Computed values

PBEsol gives Li substituting for Ag in PtAgCu2 [P4/mmm] (1 in 8) a density of states within about 0.4 eV of the Fermi level of 0.430 states/eV per atom.
r²SCAN-L predicts that TaMo6 [R-3] has a density of states within about 0.4 eV of the Fermi level of 0.555 states/eV per atom.